Relaxed structures from a DFT study of the step Ge-H* + Hf(NEtMe)4 → Ge-NEtMe* + HfH(NEtMe)3 on Ge(100)-(2×1), with one H on each dimer atom

They can include metastable forms, forms that only their symmetry keeps from distorting, and reference structures, such as a clean host or a free molecule. Many lattices were held, and may come from another functional. Learned potentials proposed many of the starting structures, and made any amorphous part.

A slab (3 C, 56 Ge, 31 H and 1 N atoms), relaxed in r2SCAN+rVV10 with the first 32 atoms held:
91
Lattice="11.3135 0 0 0 11.3135 0 0 0 23" pbc="T T F"
H 3.677 0.849 4.757
H 9.331 0.846 4.75
H 4.808 1.98 4.757
H 10.467 1.982 4.75
H 0.846 3.674 4.75
H 6.505 3.677 4.757
H 1.982 4.811 4.75
H 7.637 4.808 4.757
H 3.674 6.503 4.75
H 9.334 6.505 4.757
H 4.811 7.639 4.75
H 10.465 7.637 4.757
H 0.849 9.334 4.757
H 6.503 9.331 4.75
H 1.98 10.465 4.757
H 7.639 10.467 4.75
Ge 2.828 0 5.687
Ge 8.485 0 5.687
Ge 0 2.828 5.687
Ge 5.657 2.828 5.687
Ge 2.828 5.657 5.687
Ge 8.485 5.657 5.687
Ge 0 8.485 5.687
Ge 5.657 8.485 5.687
Ge 1.414 1.414 7.102
Ge 7.071 1.414 7.102
Ge 4.243 4.243 7.102
Ge 9.899 4.243 7.102
Ge 1.414 7.071 7.102
Ge 7.071 7.071 7.102
Ge 4.243 9.899 7.102
Ge 9.899 9.899 7.102
Ge 11.291 0.021 8.513
Ge 8.509 2.804 8.508
Ge 2.806 2.851 8.513
Ge 0.023 5.635 8.513
Ge 5.635 5.68 8.512
Ge 2.847 8.465 8.512
Ge 8.463 8.508 8.514
Ge 5.68 11.292 8.512
Ge 4.244 1.414 9.843
Ge 7.071 4.236 9.835
Ge 9.902 7.074 9.844
Ge 1.409 9.895 9.848
Ge 9.894 1.411 10.007
Ge 1.415 4.244 10.013
Ge 4.241 7.075 10.006
Ge 7.074 9.903 10.014
Ge 5.659 2.828 11.211
Ge 8.491 5.645 11.197
Ge 11.304 8.491 11.225
Ge 2.832 11.309 11.207
Ge 8.489 -0.001 11.482
Ge 11.311 2.82 11.465
Ge 2.833 5.662 11.47
Ge 5.657 8.487 11.47
Ge 7.146 6.973 12.746
Ge 1.494 1.331 12.758
Ge 6.99 1.496 12.776
Ge 4.326 4.169 12.766
Ge 9.818 4.308 12.762
Ge 1.341 7.152 12.77
Ge 9.963 9.815 12.8
Ge 4.164 9.981 12.776
Ge 5.112 0.546 14.03
Ge 3.346 2.311 14.017
Ge 7.953 3.361 14.039
Ge 6.186 5.129 14.034
Ge 10.81 6.151 14.025
Ge 9.014 7.887 14.034
Ge 2.299 9.017 14.038
Ge 0.532 10.789 14.03
H 6.597 8.801 15.027
H 5.467 0.19 15.493
H 2.965 2.687 15.469
H 8.34 2.981 15.488
H 5.801 5.523 15.478
H 11.188 5.756 15.473
H 2.681 8.636 15.489
H 0.181 11.195 15.481
H 7.542 10.119 15.726
N 8.445 8.197 15.777
C 7.266 9.055 15.861
H 10.394 7.991 16.532
H 9.756 9.648 16.641
C 9.491 8.58 16.714
H 5.583 9.476 17.138
C 6.503 8.886 17.166
H 6.238 7.836 17.317
H 9.176 8.381 17.744
H 7.086 9.223 18.026

A slab (3 C, 56 Ge, 31 H and 1 N atoms), relaxed in rev-vdW-DF2 with the first 32 atoms held:
91
Lattice="11.3135 0 0 0 11.3135 0 0 0 23" pbc="T T F"
H 3.677 0.849 4.757
H 9.331 0.846 4.75
H 4.808 1.98 4.757
H 10.467 1.982 4.75
H 0.846 3.674 4.75
H 6.505 3.677 4.757
H 1.982 4.811 4.75
H 7.637 4.808 4.757
H 3.674 6.503 4.75
H 9.334 6.505 4.757
H 4.811 7.639 4.75
H 10.465 7.637 4.757
H 0.849 9.334 4.757
H 6.503 9.331 4.75
H 1.98 10.465 4.757
H 7.639 10.467 4.75
Ge 2.828 0 5.687
Ge 8.485 0 5.687
Ge 0 2.828 5.687
Ge 5.657 2.828 5.687
Ge 2.828 5.657 5.687
Ge 8.485 5.657 5.687
Ge 0 8.485 5.687
Ge 5.657 8.485 5.687
Ge 1.414 1.414 7.102
Ge 7.071 1.414 7.102
Ge 4.243 4.243 7.102
Ge 9.899 4.243 7.102
Ge 1.414 7.071 7.102
Ge 7.071 7.071 7.102
Ge 4.243 9.899 7.102
Ge 9.899 9.899 7.102
Ge 8.504 2.809 8.547
Ge 11.294 0.018 8.552
Ge 2.807 2.85 8.553
Ge 0.019 5.641 8.553
Ge 5.635 5.681 8.551
Ge 2.844 8.469 8.551
Ge 8.462 8.508 8.555
Ge 5.676 11.295 8.553
Ge 4.242 1.416 9.93
Ge 7.07 4.242 9.922
Ge 9.9 7.077 9.932
Ge 1.407 9.895 9.935
Ge 9.892 1.411 10.071
Ge 1.413 4.248 10.08
Ge 4.244 7.082 10.076
Ge 7.073 9.907 10.085
Ge 5.657 2.834 11.336
Ge 8.487 5.651 11.33
Ge 2.829 11.311 11.334
Ge 11.295 8.498 11.356
Ge 8.49 0.002 11.585
Ge 11.307 2.823 11.562
Ge 2.833 5.668 11.569
Ge 5.657 8.494 11.58
Ge 1.477 1.341 12.905
Ge 6.994 1.492 12.925
Ge 4.316 4.185 12.915
Ge 9.824 4.303 12.915
Ge 7.138 6.985 12.911
Ge 1.349 7.152 12.919
Ge 4.169 9.98 12.934
Ge 9.942 9.818 12.964
Ge 5.11 0.555 14.222
Ge 3.321 2.335 14.203
Ge 7.962 3.351 14.233
Ge 6.172 5.139 14.235
Ge 10.827 6.14 14.222
Ge 9.008 7.886 14.24
Ge 2.305 9.013 14.236
Ge 0.515 10.804 14.223
H 6.596 8.856 15.189
H 5.479 0.195 15.703
H 2.923 2.728 15.669
H 8.369 2.95 15.695
H 5.762 5.544 15.694
H 11.227 5.723 15.682
H 2.706 8.61 15.701
H 0.146 11.229 15.689
N 8.419 8.205 15.987
H 7.524 10.142 15.998
C 7.237 9.065 16.068
H 10.35 7.931 16.797
H 9.746 9.616 16.919
C 9.45 8.544 16.963
C 6.415 8.835 17.335
H 5.494 9.441 17.301
H 6.132 7.774 17.421
H 9.096 8.334 17.988
H 6.968 9.123 18.243

A slab (3 C, 56 Ge, 31 H and 1 N atoms), relaxed in PBEsol with the first 32 atoms held:
91
Lattice="11.3135 0 0 0 11.3135 0 0 0 23" pbc="T T F"
H 3.677 0.849 4.757
H 9.331 0.846 4.75
H 4.808 1.98 4.757
H 10.467 1.982 4.75
H 0.846 3.674 4.75
H 6.505 3.677 4.757
H 1.982 4.811 4.75
H 7.637 4.808 4.757
H 3.674 6.503 4.75
H 9.334 6.505 4.757
H 4.811 7.639 4.75
H 10.465 7.637 4.757
H 0.849 9.334 4.757
H 6.503 9.331 4.75
H 1.98 10.465 4.757
H 7.639 10.467 4.75
Ge 2.828 0 5.687
Ge 8.485 0 5.687
Ge 0 2.828 5.687
Ge 5.657 2.828 5.687
Ge 2.828 5.657 5.687
Ge 8.485 5.657 5.687
Ge 0 8.485 5.687
Ge 5.657 8.485 5.687
Ge 1.414 1.414 7.102
Ge 7.071 1.414 7.102
Ge 4.243 4.243 7.102
Ge 9.899 4.243 7.102
Ge 1.414 7.071 7.102
Ge 7.071 7.071 7.102
Ge 4.243 9.899 7.102
Ge 9.899 9.899 7.102
Ge 11.291 0.022 8.523
Ge 8.507 2.807 8.52
Ge 2.806 2.851 8.524
Ge 0.024 5.635 8.524
Ge 5.634 5.68 8.523
Ge 2.847 8.464 8.523
Ge 8.463 8.508 8.524
Ge 5.68 11.291 8.523
Ge 4.244 1.414 9.865
Ge 7.071 4.242 9.863
Ge 9.903 7.074 9.867
Ge 1.408 9.895 9.87
Ge 9.896 1.414 10.027
Ge 1.415 4.243 10.033
Ge 4.241 7.074 10.029
Ge 7.074 9.904 10.033
Ge 5.658 2.829 11.247
Ge 8.49 5.653 11.242
Ge 2.829 11.311 11.242
Ge 11.301 8.493 11.263
Ge 8.493 0 11.508
Ge -0.001 2.823 11.499
Ge 2.832 5.66 11.503
Ge 5.657 8.488 11.501
Ge 1.493 1.332 12.805
Ge 6.994 1.494 12.814
Ge 4.323 4.166 12.81
Ge 9.82 4.312 12.81
Ge 7.141 6.981 12.803
Ge 1.341 7.152 12.812
Ge 9.955 9.812 12.845
Ge 4.163 9.98 12.815
Ge 5.118 0.541 14.079
Ge 3.35 2.306 14.073
Ge 7.953 3.359 14.088
Ge 6.184 5.124 14.087
Ge 10.81 6.159 14.082
Ge 9.01 7.89 14.101
Ge 2.297 9.019 14.088
Ge 0.528 10.787 14.079
H 6.609 8.822 15.088
H 2.968 2.685 15.539
H 5.797 5.513 15.548
H 11.194 5.764 15.545
H 0.168 11.186 15.547
H 5.486 0.171 15.552
H 8.341 2.976 15.552
H 2.682 8.636 15.553
N 8.453 8.211 15.844
H 7.544 10.138 15.836
C 7.274 9.058 15.944
H 10.385 7.917 16.623
H 9.821 9.62 16.713
C 9.499 8.555 16.788
C 6.5 8.857 17.237
H 5.587 9.477 17.228
H 6.206 7.801 17.352
H 9.16 8.378 17.826
H 7.09 9.152 18.121
